Simulation summary

Formula; Space group; Case; Functional; Remark; Result
Ca4Bi4O8IBr3; Cm; -1.5% biaxial strain in the (010) plane; DFT (r2SCAN); doubtful: the k-points may have missed a band edge, or a crossing of bands; CBM effective mass 0.64 m_0
orthorhombic ScWRu; Imma; cell parameters taken from ScWFe; PBEsol+DMFT; -; "highest long-lived on-site d-electron moment in the paramagnetic (PM) phase 0.048 Bohr magnetons; largest instantaneous d-electron local moment 1.497 Bohr magnetons; quasiparticle mass renormalisation 1.065"
C10H10Ru; Pnma; +4.5% shear strain between [100] and [001]; optB88-vdW; -; CBM effective mass 1.38 m_0
tetragonal ZrW₂CrN₂; P4mm; -; OFR2; -; volume 11.9 Å³ per atom